First-principles data

* NaLiMgZrSe4 [P2/m]: PBEsol volume 21.4 Å³/atom